Calculated properties

Compound, Symmetry, Case, Functional, Remark, Defect formation enthalpy ΔH_f [eV]
Ba2SnBi2, P4/mbm, "neutral H interstitial, 30-atom cell, from the pure elements", PBEsol, doubtful, 0.13
orthorhombic Mg-Zr-Pt compound Mg3ZrPt2, No. 26, "neutral carbon interstitial, 24-atom supercell, referenced to the pure elements", r²SCAN+SOC, doubtful: it includes the strain energy of another functional's geometry, 0.87
HfPt4Se10, P-3m1, "neutral Se vacancy (site 3 of 5), 45-atom cell, from the pure elements", HSE06+D3(BJ), doubtful: it includes the strain energy of another functional's geometry, 2.50
rhombohedral ordered Cd0.5Zn1.5SnO4, No. 166, "neutral lithium interstitial, 28-atom supercell, referenced to the pure elements", PET-OMat-S (machine-learned potential), -, -0.78
orthorhombic Ti-Nb-Ir compound Ti5NbIr6, No. 71, "neutral iridium vacancy (next to 5 Ir, 2 Nb and 6 Ti), 24-atom supercell, referenced to the pure elements", r2SCAN, -, 3.11
hexagonal Sc-Hf-Zn compound Sc2HfZn6, No. 191, "neutral antisite scandium on the zinc sublattice, 27-atom supercell, referenced to the pure elements", r²SCAN+SOC, -, 1.37
tetragonal strontium ruthenium phosphide SrRu2P2, No. 139, "neutral antisite ruthenium on the phosphorus sublattice, 25-atom supercell, referenced to the pure elements", PBEsol, -, 4.13
orthorhombic ordered Hf0.75Ti0.25N, No. 65, "neutral nitrogen vacancy (next to 4 Hf and 2 Ti), 32-atom supercell, referenced to the pure elements", r2SCAN, doubtful, 3.41
hexagonal palladium nickel germanide Pd2Ni12Ge7, No. 174, "neutral palladium vacancy (site 1 of 2), 42-atom supercell, referenced to the pure elements", vdW-DF3-opt2, doubtful: it includes the strain energy of another functional's geometry, 1.15
rhombohedral Ag-Cu compound Ag4Cu3, No. 166, "neutral nitrogen interstitial, Cu-rich limit, 28-atom supercell", r2SCAN, -, 1.04
Sr2Ag3AlSn4, P-4m2, "neutral Sn vacancy (site 3 of 3), 30-atom cell, from the pure elements", HSE06, doubtful: it includes the strain energy of another functional's geometry, 1.40
rhombohedral CGeTi2, No. 166, "neutral carbon self-interstitial, 28-atom supercell, referenced to the pure elements", rMS-RPBEl, doubtful: it includes the strain energy of another functional's geometry, 1.60
Ti3W3Al2C4, P3m1, "neutral W vacancy (site 2 of 3), 48-atom cell, from the pure elements", HSE06, doubtful: it includes the strain energy of another functional's geometry, 0.21
Mg2Pb2Se3Te, P1, "neutral Mg vacancy (next to 5 Se and 1 Te), 32-atom cell, from the pure elements", HSE06, doubtful: it includes the strain energy of another functional's geometry, 3.52
ScHfGa6, P4/mmm, "neutral Sc-on-Ga antisite (next to 8 Ga and 4 Hf), 32-atom cell, from the pure elements", SevenNet-l3i5 (machine-learned potential), -, -0.34
tetragonal ordered In0.4Al0.6P0.2As0.8, No. 119, "neutral arsenic self-interstitial, 30-atom supercell, referenced to the pure elements", HSE06, doubtful: it includes the strain energy of another functional's geometry, 3.02
orthorhombic zirconium molybdenum silicide Zr2MoSi6, No. 21, "neutral silicon vacancy (next to 3 Mo, 5 Si and 2 Zr), 36-atom supercell, referenced to the pure elements", PET-MAD-S 1.6 (machine-learned potential), -, 1.35
orthorhombic titanium molybdenum niobium selenide TiMo2NbSe8, No. 25, "neutral antisite titanium on the molybdenum sublattice (site 2 of 2), 24-atom supercell, referenced to the pure elements", rVV10, -, -0.77
Co4Ni3Ag, P2/m, "neutral Ni-on-Ag antisite, 32-atom cell, from the pure elements", MACE-MPA-0 (machine-learned potential), -, -1.21
Ti2ZnAl, P4/mmm, "neutral Ti-on-Al antisite, 32-atom cell, from the pure elements", r²SCAN+D3(BJ), -, 1.13
rhombohedral Sr-Ni-Cu compound SrNiCu2, No. 160, "neutral strontium vacancy, 32-atom supercell, referenced to the pure elements", HSE06, doubtful: it includes the strain energy of another functional's geometry, 2.43
Ta4Nb4CN3, P3m1, "neutral N interstitial, 48-atom cell, from the pure elements", r2SCAN, -, -1.58
cubic cesium potassium molybdenum fluoride Cs2KMoF6, No. 225, "neutral cesium self-interstitial, 30-atom supercell, referenced to the pure elements", r2SCAN, -, 4.84
monoclinic francium copper chloride FrCuCl3, No. 15, "neutral francium vacancy, 30-atom supercell, referenced to the pure elements", N12, doubtful, 4.30